DFT results

SrPt2Ge(10-10) slab (P6_3/mmc), film thickness 3.8 Å; WC (remark: doubtful: it includes the strain energy of another functional's geometry); specific surface energy: 1.72 J m⁻²